Computed values

We ran LDA on Cd3Ge2MgO6 (space group P4mm) (remark: doubtful) and found that its near-Fermi-level density of states (DOS, window half-width ≈ 0.4 eV) is 0.096 states/eV per atom. We ran PBE on PdNi7Ge4Si4 (space group Pm) and found that its length of lattice vector a is 5.813 Å, its cell length b is 3.399 Å, its lattice parameter c is 10.81 Å, its ρ is 7.154 g/cm³, its average nearest-neighbor distance ⟨dNN⟩ is 2.341 Å and its lattice angle β of the conventional cell is 90.07 °. When SnTaS2Te2 (space group P-6m2, No. 187) is calculated with PBE, the near-Fermi-level density of states (DOS, window half-width ≈ 0.2 eV) is 0.565 states/eV per atom. When hexagonal boron nitride (-3% biaxial strain in the (0001) plane) is calculated with GW (G₀W₀@PBEsol), the theoretical energy band gap is 5.4 eV. In the lab, unstrained BN (hexagonal, P63/mmc) shows a band gap of 6.0 eV (direct).